Computed values

Ca4Ag2Ga (space group R-3m), (10-11) surface, 4.4 Å film by r2SCAN+D3(BJ) -> work function 2.47 eV